Simulation summary

r2SCAN shifted to the HSE06 gap run on SrLaCuGaO5 (space group Cc, no. 9) finished: refractive index at 589 nm (perpendicular to the bc plane) = 1.91, refractive index at 589 nm (along c) = 2.13, refractive index at 589 nm (along b) = 2.16
r2SCAN+rVV10 run on Sr2AgSi (space group R3m) finished: mean Bader basin volume (Sr) = 37.0 Å³, mean Bader basin volume (Ag) = 28.8 Å³, mean Bader basin volume (Si) = 34.6 Å³